Calculated properties

formation of the CBrI⁺/Br⁻ ion pair in electron collisions with free CBr2I molecules by r²SCAN-D4//ωB97X-D3(BJ) (remark: not checked against measurements) -> thermochemical threshold Eth(0 K) 7.45 eV
formation of the MoBr3⁺/Cl⁻ ion pair in electron collisions with free MoClBr3 molecules by PBE0-D3(BJ)//ωB97X-D3(BJ) (remark: not checked against measurements) -> thermochemical threshold Eth(0 K) 8.59 eV
the gas-phase dissociative electron attachment e⁻ + BMeF → BF + CH3⁻ by r²SCAN-D4//ωB97X-D3(BJ) (remark: not checked against measurements) -> thermochemical threshold Eth(0 K) 2.49 eV
gas-phase reaction e + W(O)H2 → WH2⁺ + O + 2e with rearrangement of the fragment ion by CCSD(T)//ωB97X-D3(BJ) (remark: not checked against measurements; a large triples correction) -> thermochemical threshold Eth(0 K) 15.86 eV
the gas-phase dissociative ionization e⁻ + SiMe3(acac) → SiMe2(acac)⁺ + CH3 + 2 e⁻, acac: acetylacetonato by PBE0-D3(BJ)//ωB97X-D3(BJ) (remark: not checked against measurements) -> thermochemical threshold Eth(0 K) 7.19 eV
the gas-phase dissociative electron attachment e⁻ + SiH2(py) → SiH2⁻ + pyridine, py: pyridine by B2GP-PLYP-D3(BJ)//ωB97X-D3(BJ) (remark: not checked against measurements) -> thermochemical threshold Eth(0 K) 0.30 eV
electron-induced dipolar dissociation of gaseous SiH(OH) into SiH⁺ and OH⁻ by r²SCAN-D4//ωB97X-D3(BJ) (remark: not checked against measurements) -> thermochemical threshold Eth(0 K) 11.57 eV
gas-phase dissociative ionization e⁻ + SiMe3(CH2Ph) → SiMe2(CH2Ph) + CH3⁺ + 2 e⁻ by ωB97M-V//ωB97X-D3(BJ) (remark: not checked against measurements) -> thermochemical threshold Eth(0 K) 13.75 eV
gas-phase dissociative electron attachment e⁻ + GeMeF → GeMe⁻ + F by CCSD(T)//ωB97X-D3(BJ) (remark: not checked against measurements) -> thermochemical threshold Eth(0 K) 4.63 eV
gas-phase dissociative ionization e⁻ + Ru(CNMe) → Ru + CNMe⁺ + 2 e⁻, CNMe: methyl isocyanide by CCSD(T)//ωB97X-D3(BJ) (remark: not checked against measurements; some of this molecule's thresholds have a large triples correction; an atom's spin-orbit lowering may be too small) -> thermochemical threshold Eth(0 K) 13.02 eV
gas-phase dissociative electron attachment e⁻ + SnMeBr → SnBr + CH3⁻ by B2GP-PLYP-D3(BJ)//ωB97X-D3(BJ) (remark: not checked against measurements) -> thermochemical threshold Eth(0 K) 2.34 eV
the gas-phase dissociative electron attachment e⁻ + SiO2 → SiO + O⁻ by r²SCAN-D4//ωB97X-D3(BJ) (remark: not checked against measurements) -> thermochemical threshold Eth(0 K) 3.09 eV
gas-phase reaction e + LaCl2(SH) → LaCl(SH) + Cl⁺ + 2e by B2GP-PLYP-D3(BJ)//ωB97X-D3(BJ) (remark: not checked against measurements) -> thermochemical threshold Eth(0 K) 18.14 eV
gas-phase dissociative electron attachment e⁻ + CH2tBu → CH3C(CH)(CH3)2⁻ + H, parent molecule: neopentyl radical by ωB97M-V//ωB97X-D3(BJ) (remark: not checked against measurements) -> thermochemical threshold Eth(0 K) 3.94 eV
gas-phase dissociative ionization e⁻ + InMe(OEt) → In(OEt)⁺ + CH3 + 2 e⁻ by PBE0-D3(BJ)//ωB97X-D3(BJ) (remark: not checked against measurements) -> thermochemical threshold Eth(0 K) 8.74 eV
gas-phase dissociative ionization e⁻ + SnH3(NMe2) → SnH2(NMe2)⁺ + H + 2 e⁻ by CCSD(T)//ωB97X-D3(BJ) (remark: not checked against measurements) -> thermochemical threshold Eth(0 K) 9.59 eV
gas-phase dissociative electron attachment e⁻ + HfCl3(NEtMe) → HfCl2(NEtMe) + Cl⁻ by r²SCAN-D4//ωB97X-D3(BJ) (remark: not checked against measurements) -> thermochemical threshold Eth(0 K) 1.75 eV
gas-phase dissociative ionization e⁻ + SiH2(OMe)2 → SiH2(OMe)⁺ + OCH3 + 2 e⁻ by B2GP-PLYP-D3(BJ)//ωB97X-D3(BJ) (remark: not checked against measurements) -> thermochemical threshold Eth(0 K) 11.95 eV
the gas-phase dissociative ionization e⁻ + FeI2(CO)3 → FeI2(CO)2⁺ (rearranged) + CO + 2 e⁻ by B2GP-PLYP-D3(BJ)//ωB97X-D3(BJ) (remark: not checked against measurements; a ground state's spin is unsure) -> thermochemical threshold Eth(0 K) 8.98 eV
dissociative ionization of gaseous WCl2(OH) by electron impact to give WCl2 + OH⁺ + 2 e⁻ by PBE0-D3(BJ)//ωB97X-D3(BJ) (remark: not checked against measurements; a ground state's spin is unsure) -> thermochemical threshold Eth(0 K) 17.71 eV
gas-phase dissociative electron attachment e⁻ + VCp → V + Cp⁻ by PBE0-D3(BJ)//ωB97X-D3(BJ) (remark: not checked against measurements; a ground state's spin is unsure) -> thermochemical threshold Eth(0 K) 2.18 eV
GeFCl⁺ + F + 2e⁻ channel in electron ionization of gaseous GeF2Cl by PBE0-D3(BJ)//ωB97X-D3(BJ) (remark: not checked against measurements) -> thermochemical threshold Eth(0 K) 13.64 eV
the gas-phase dissociative ionization e⁻ + B(SH)3 → B(SH)2⁺ + SH + 2 e⁻ by B2GP-PLYP-D3(BJ)//ωB97X-D3(BJ) (remark: not checked against measurements) -> thermochemical threshold Eth(0 K) 11.15 eV
the gas-phase ion-pair formation e⁻ + GaMe2(CH2SiMe3) → GaMe(CH2SiMe3)⁺ + CH3⁻ + e⁻ by ωB97M-V//ωB97X-D3(BJ) (remark: not checked against measurements) -> thermochemical threshold Eth(0 K) 8.78 eV